Calculated properties

Ba2MgBi2 in Ibam | r2SCAN+SOC (remark: The undoped crystal's own electrons and holes change the coefficient by 10 μV/K or more up to 10¹⁸ per cm³ at 600 K and up to 10¹⁹ at 900 K, and the second set's often at heavier doping and lower temperature too. Those values hang on the gap, and on giving electrons and holes the same relaxation time. r2SCAN usually makes a gap too narrow. HSE06 gives these bands a gap of 0.51 eV) | σcc/τ at zero doping and T = 300 K 0.00069 ×10¹⁸ per Ω m s | σcc/τ at zero doping and T = 600 K 0.096 ×10¹⁸ per Ω m s | σcc/τ at zero doping and T = 900 K 0.68 ×10¹⁸ per Ω m s
LiBeP (lithium beryllium phosphide) in No. 129, at 300 K | r²SCAN | lattice contribution to the thermal conductivity 8.9 W/(m·K) | lattice thermal conductivity without isotope scattering 9.1 W/(m·K) | lattice thermal conductivity of a polycrystal with 100 nm grains 7.1 W/(m·K) | thermal diffusivity α (lattice only) 3.5 mm²/s | constant-volume heat capacity 2.55 MJ/(m³ K) | heat-capacity-weighted anharmonic linewidth (% of frequency) 2.0
struvite-type KMgAsO4·6H2O, hole transport | r2SCAN+SOC (remark: The holes are so heavy that they may hop rather than move in bands, which the calculation assumes) | thermoelectric power at 600 K and a carrier density of 1e+18 cm⁻³ 878 μV K⁻¹ | thermoelectric power at 600 K and a carrier density of 1e+19 cm⁻³ 680 μV K⁻¹ | thermoelectric power at 600 K and a carrier density of 1e+20 cm⁻³ 482 μV K⁻¹ | thermoelectric power at 600 K and a carrier density of 1e+21 cm⁻³ 283 μV K⁻¹
tritin tetroxide (Sn3O4) in No. 55 | r²SCAN | static dielectric constant ε0 15.3
Tm2Cu2In in P4/mbm | r²SCAN | ω_max 190 1/cm | centroid of the phonon DOS 111 1/cm | first-moment Debye temperature 213 K | widest gap in the phonon density of states 27 1/cm | zero-point energy (ZPE) 20.6 meV atom⁻¹ | constant-volume specific heat capacity at 298 K 0.209 J/(g K)
Cr2O3 in R-3c, at 600 K | r2SCAN+U | percentage ratio of third-order to harmonic forces under classical thermal sampling 19 | percent of heat-carrying phonon scattering due to four-phonon processes 4 | Wigner coherence term as a percentage of total κL 2
NaPt2Se3 (sodium platinum selenide) in No. 186 | r²SCAN | static dielectric constant ε0 14.1
CaFeSn2O6 (calcium iron tin oxide) in No. 137 | r2SCAN+U | Ca c-axis RMS displacement at 298 K 0.068 angstrom | root mean square atomic displacement (Ca, ⊥ c, 298 K) 0.104 angstrom | Fe c-axis RMS displacement at 298 K 0.086 angstrom | root mean square atomic displacement (Fe, ⊥ c, 298 K) 0.077 angstrom | Sn c-axis RMS displacement at 298 K 0.056 angstrom | root mean square atomic displacement (Sn, ⊥ c, 298 K) 0.055 angstrom